When rhombohedral Rh3IrMg4(10-10) (R-3m) (6.3 Å film) is calculated with r2SCAN, the work function is 4.15 eV.

We ran LDA on orthorhombic PtMoTi3(001) (Cmcm) (8.8 Å film) and found that its work function is 4.22 eV.

When the (110) surface of NbRu5Si4 (P4/mmm) (6.2 Å film) is calculated with PBEsol, the work function is 4.78 eV.

We ran r2SCAN+SOC on the (001) surface of Hf5Ru6Sn (Immm) (13.6 Å film) and found that its work function is 4.46 eV.

When tetragonal ZnRu5Nb4(110) (P4/mmm) (8.9 Å film) is calculated with r2SCAN, the work function is 4.51 eV.

When the (110) surface of SrCa5Zn4 (P4/mmm) (7.8 Å film) is calculated with HSE06, the work function is 2.92 eV.

When the (001) surface of Mg4Y3Cu2 (C2/m) (7.6 Å film) is calculated with r2SCAN, the work function is 3.24 eV.

We ran HSE06 on orthorhombic V3AsN(110) (Cmcm) (8.8 Å film) and found that its work function is 3.90 eV.